DFT results

GGA-PBEsol run on Ti6FeGe2 (titanium iron germanide) [P-62m] finished: density of states within about 0.4 eV of the Fermi energy = 1.058 states/eV per atom
HISS run on Y3C (yttrium carbide) [Immm], Zr-on-Y substitution (site 1 of 2), 1 of 27 replaced finished: density of states within about 0.4 eV of the Fermi energy = 0.752 states/eV per atom